Q: What does HSE06 on r²SCAN geometries give for an O atom (bonded to 2 In and 1 Zn; to 2 In and 2 Zn without the defect; 3.56 Å from the defect) at interstitial H (charge +1; as a hydroxyl; nearest metals In at 2.6 Å, In at 2.6 Å, In at 2.6 Å, In at 2.8 Å and In at 3.4 Å) in amorphous oxide of In and Zn in the atomic ratio 5:1 (remark: such values missed their lab check; a learned potential made the glass; the sign means little, as η is near 1)?
A: The ¹⁷O quadrupolar coupling constant C_Q is 1.32 MHz.

Q: What does rev-vdW-DF2 give for the band of the Si-O stretch of OH bonded to Si (mixed with the bend of OH bonded to Si; motion of the slab's own bonds; one mode per cell) at the reacting site after the step O-MoOCl3* + H2S → O-MoOCl2(SH)* + HCl (earlier: MoOCl4 binds at O-H and loses Cl as HCl) on (101)-oriented alpha-cristobalite SiO2 with 4.9 Q3 Si-OH surface sites per nm² (cell covering 1.6 square nanometres) (remark: such values missed their lab check in r2SCAN+rVV10; the product may have lower forms)?
A: The harmonic frequency ω is 920 1/cm.

Task: estimate the r²SCAN-D4/SMD//B3LYP-D4 result for the cleavage of the Y–O bond of the yttrium silicate cluster model Y(OH)2(H2O)-OSi(OH)3 by OH⁻ in water (microsolvated by 3 additional H2O, c(etchant) = 1 mol/L, bond hydrolysis) (remark: this method missed its lab check; includes the metal's uptake of water; the metal may hold too few waters; forms with a further bridge, which can be much lower, were left out).
Answer: product-complex free energy at 25 °C, referenced to the free reactants -56.4 kJ/mol

Task: estimate the RPBE on r²SCAN geometries result for vacancy-mediated migration of Sb in TiTaN2 (I41/amd) (ordered alloy, substitutional on the N site, paired with a N vacancy) (remark: not checked against measurements).
Answer: impurity–vacancy binding energy (positive if attractive) 0.76 eV

Task: estimate the HISS result for 2 F at a regular Si–Si bond near the interface of SiO2 on Si0.5Ge0.5(001) held at the Si lattice constant by strain (depth in Si0.5Ge0.5 = 1.6 Å, relative to interface 1) (remark: one site in one model; one charge is only metastable; the same calculation in HSE06 missed its lab check).
Answer: (+2/+1) charge transition level above the VBM of Si0.5Ge0.5 -0.49 eV

Task: estimate the r²SCAN+rVV10 result for 4H-SiC(11-20), clean before adsorbing 3.7 S nm⁻² (simulation cell with a 1.07 nm² cross-section parallel to the surface).
Answer: number of back bonds broken in the simulation cell 0

Q: What does ωB97M-V/SMD//B3LYP-D4 give for the Si-O bond-breaking step in wet etching of Sn silicate by aqueous HF (cluster model Si(OH)3-OSn(OH)3) (1 M etchant, 3 more waters treated explicitly, associative channel) (remark: this method missed its lab check; includes the metal's uptake of water; the metal may hold too few waters; forms with a further bridge, which can be much lower, were left out)?
A: The relative electronic energy of TS1 (Si–F bond forming, separated reactants = 0) is -90.1 kJ/mol, the ΔE_elec of the first intermediate (adduct) vs. separated reactants is -100.4 kJ/mol, the electronic energy of the second transition state (2 hydrogen transfers) with respect to the isolated reactants is -74.0 kJ/mol, the ΔE_elec of INT2 (adduct) vs. separated reactants is -123.0 kJ/mol and the electronic energy of TS3 (Si-O bond cleavage) relative to the separated reactants is -101.7 kJ/mol.

Q: What does r²SCAN+rVV10 give for the reaction GeH3SiH3(g) → GeH3* + SiH3* (dissociative adsorption) at neighbouring atoms of two dimers in one row (bare Si and bare Si) on hydrogen-passivated (2×1) reconstruction of the silicon (001) surface, outside the reaction site (cell cross-section 2.36 nm² parallel to the surface) (remark: this method missed its lab check on barriers)?
A: The forward reaction barrier from the adsorbed state is 0.24 eV, the E_TS − E(separated reactants) is -0.18 eV and the ΔE‡_overall, largest rise from any state to a subsequent one is 0.24 eV.

Q: What does DD-PBE0 on HSE06 geometries give for an Al atom occupying a Hf lattice site neighboring a Ta atom occupying a Hf lattice site in ordered Hf0.5Zr0.5O2 (Pc) (polar orthorhombic phase, Hf and Zr in alternate (001) planes, charge -1, spin 1/2, about C1 symmetry, nucleus: Zr with 7 O at 2.08 to 2.29 Å, 3.39 Å from the atom with the most spin)?
A: The net spin within the atom's Voronoi cell is 0.011 electrons.

Task: estimate the DFT (PBEsol) result for W(855) surface (Im-3m) (vicinal to (211), no surface reconstruction) (remark: not checked against measurements).
Answer: E_surf 3.92 J m⁻²
In experiments on W (Im-3m), the mean surface energy is 2.8 J/m² (solid-vapor surface).

Task: estimate the RPBE//rev-vdW-DF2 result for the reaction Al(CH3)2Cl* → Al(CH3)Cl* + CH3* on Al-terminated γ-TiAl(110) precovered with 8.8 CH3 per nm² (1.37 nm² of surface per periodic cell) (remark: the layer has a lower arrangement that the search missed; the barrier may be too high, as the path starts above the reactants' lowest state; the saddle has no imaginary mode on a rigid slab; the surface itself rearranges; counts from the reactant's rearranged layer; the top may be too high, as its layer is in a higher form than the reactant's; the search may have missed a lower arrangement of the layer; may include a further rebuilding of the surface; the layer is metastable; DFT didn't follow the whole path; it binds differently on the clean surface).
Answer: E_TS(covered) − E_TS(clean), both relative to the gas phase 2.43 eV

Q: What does transition-state theory on RPBE//r²SCAN+rVV10 give for the reaction CoCp(CO)2 → Co(C5H5)(CO)* + CO (neutral ligand's displacement) on hydroxylated HfO2 (monoclinic) (-111), 2.3 terminal + 2.3 bridging OH/nm^2 (cell cross-section 1.31 nm² parallel to the surface) (remark: not checked against measurements; a spin crossing wasn't calculated; its electronic state is in doubt; the barrier may be largely the molecule's release from another site)?
A: The decadic logarithm of the rate per available site in 1/s, from the gas phase over the barrier, at 1 Torr and 100 °C is -24.8, the decadic logarithm of the rate per available site in 1/s, from the gas phase over the barrier, at 1 Torr and 200 °C is -19.4, the decadic logarithm of the rate per available site in 1/s, from the gas phase over the barrier, at 1 Torr and 300 °C is -15.9 and the decadic logarithm of the rate per available site in 1/s, from the gas phase over the barrier, at 1 Torr and 400 °C is -13.4.

Q: What does hybrid DFT (HSE06) give for a Mg atom occupying a B lattice site neighboring a Si atom occupying a B lattice site in h-BN (at the measured lattice, charge +1, spin 1/2, about C1 symmetry, nucleus: N with 3 B at 1.43 to 1.45 Å, 2.39 Å from the atom with the most spin)?
A: The ¹⁴N isotropic hyperfine coupling constant is 8.50 MHz, the ¹⁴N anisotropic hyperfine constant b (A∥ = a + 2b) is 2.68 MHz, the quadrupolar coupling constant C_Q for nitrogen-14 is 0.22 MHz, the η is 0.75, the net spin within the atom's Voronoi cell is 0.043 electrons and the l = 0 projected spin population in the atom's PAW sphere is 0.004 electrons.

Task: estimate the r²SCAN+rVV10 result for acetylacetone (enol) adsorbed on fluorinated wurtzite ZnO(0001), with 5.6 bridging F per nm² (not dissociated, surface concentration 0.92E14 cm-2) (remark: the slab has an unscreened polarization field; a bond of the surface opens).
Answer: net Bader charge of the adsorbate 0.06 e and adsorption-induced change in vacuum level, ΔE_vac -1.12 eV

Task: estimate the r²SCAN+rVV10 result for an O atom (in C2H3O2, which has no bond to the surface; bonded to C; accepting 2 H bonds from N; one of 2 alike) of reacted acetic acid (split into C2H3O2 (with no bond to the surface) and H (on N)) on GaN(10-10), with one NH2 on each top Ga and one H on each top N (coverage 1.01 per nm²) (remark: other products may be lower).
Answer: interatomic distance between bonded O and C atoms 1.25 angstrom, closest H···acceptor contact distance in hydrogen bonds received from N–H groups 2.05 angstrom and height along the surface normal, measured from the adsorbate-free slab's topmost heavy atom 0.8 angstrom

Q: What does PBEsol ΔSCF on r²SCAN+rVV10 geometries give for an N atom (bonded to 2 C and Hf; one of 2 alike) of intact adsorbed Hf(NMe2)4 on hydroxylated m-ZrO2(-111) slab with 4.5 bridge-bonded OH per nm² of surface (areal coverage of 0.75 per square nanometer) (remark: not checked against measurements; a bond of the surface opens)?
A: The N 1s binding energy shift relative to N bonded to 2 C and one Hf in gas-phase TDMAH is -0.74 eV.

Task: estimate the ωB97X-D3(BJ) result for the gas-phase protolysis GaH2(CH3) + H2 → GaH3 + CH4.
Answer: length of the newly formed Ga–H bond in the first product 1.57 angstrom, Mayer bond order (MBO) of the newly formed Ga–H bond in the first product 0.96, q_Ga (Hirshfeld, product 1) 0.40 e, H-C bond length in the second product (bond formed by the reaction) 1.10 angstrom and Mayer bond order of the second product's new hydrogen–carbon bond 1.00

Task: estimate the r²SCAN+rVV10 result for the band of the C-H stretch of CH2 bonded to C and three Ru (the higher in wavenumber of 2 such; one mode per cell) at the reacting site after the step ZnEt* → Zn* + Et* (earlier: ZnEt2 dissociates at its bond to Et) on adsorbate-free Ru(0001) (cell covering 1.0 square nanometres) (remark: not checked against measurements; the product may have lower forms).
Answer: integrated IR absorption intensity per cell, polarised along the surface normal 0.7 km/mol

Q: What does DFT (PBEsol) give for the band of the C-C stretch of CH bonded to two C and Hf (mixed with the bend of CH bonded to two C and Hf; C-C stretch of CH3 bonded to C; the 4th highest in wavenumber of 4 such; one mode per cell) at the reacting site after the step O-H* + Hf(MeCp)2Me(OMe) → O-Hf(MeCp)2(OMe)* + CH4 on surface-hydroxylated α-Al2O3(0001) with bridge-bonded OH at an areal density of 15.3 nm⁻² (cell covering 1.4 square nanometres) (remark: not checked against measurements; the product may have lower forms; rough, from few k-points)?
A: The integrated IR absorption intensity per cell, summed over both in-plane polarisations is 1.2 km/mol.

Q: What does r²SCAN with half a core hole give for an O atom (neighbours Ga at 1.86 Å (which has 4 O), Zn at 1.88 Å (4 O), Zn at 1.98 Å (4 O)) in amorphous InGaZnO4 of low density (5.53 g/cm³) (defect-free, quenched sample 5, 1 eV broadening, energy scale calibrated to ZnO's measured peak) (remark: such values missed their lab check; a learned potential made the glass)?
A: The leading-edge position of the O K-edge XAS at σ_abs = 0.25 Mb is 532.19 eV, the center of gravity of the O K-edge absorption from 528 to 548 eV is 539.06 eV, the X-ray absorption peak energy E_p (O K edge, 1st of 3 peaks) is 536.4 eV, the absorption peak position E_peak at the O K edge (peak 2 of 3) is 539.3 eV and the O K-edge XAS peak energy E_peak (3rd of 3) is 544.2 eV.

Task: estimate the ωB97M-V//ωB97X-D3(BJ) result for gaseous Fe(CO)3(PF3) (name: tricarbonyl(trifluorophosphine)iron) (remark: not checked against measurements; far from the other functionals; a ground state's spin is unsure).
Answer: vertical IE 8.05 eV

Q: What does HSE06 on r²SCAN geometries give for an O atom (bonded to 1 In and 3 Zn; 3.04 Å from the defect) at interstitial H (charge +1; as a hydroxyl; nearest metals Zn at 2.2 Å, In at 2.5 Å, In at 2.7 Å, Zn at 2.8 Å and Zn at 2.9 Å) in amorphous oxide of In and Zn in the atomic ratio 1:2 (remark: such values missed their lab check; a learned potential made the glass)?
A: The ¹⁷O quadrupolar coupling constant C_Q is -2.42 MHz.

Task: estimate the DFT (PBEsol) result for Mg diffusion along the Σ3 (111)[1-10] symmetric tilt grain boundary in fcc Al (remark: the same calculation in r2SCAN missed its lab check).
Answer: energy of substitutional Mg above the most favourable Mg configuration there 0.00 eV and energy of the Mg–vacancy pair on the Al lattice sites above the Mg ground-state configuration there 0.67 eV

Q: What does HISS give for P substituting for Si close to the interface of SiO2 with the polar 4H-SiC surfaces (1.4 Å into the 4H-SiC from interface 2, the C face, (000-1), of 4H-SiC against SiO2, at a site bonded to 4 C, Fermi level at the VBM of 4H-SiC, against black P and Si) (remark: one site in one model; not checked against measurements)?
A: The formation energy (q = +1) is -1.10 eV and the formation energy (q = -1) is 7.67 eV.